Simulation summary

| formula | symmetry | system | functional | formation energy per atom [eV/atom] |
|---|---|---|---|---|
| Ga4SbAs3 | P3m1 | - | r²SCAN | -0.36 |
| monoclinic CuLiClBr | Pm | 1/1 SL | DFT-LDA | -1.21 |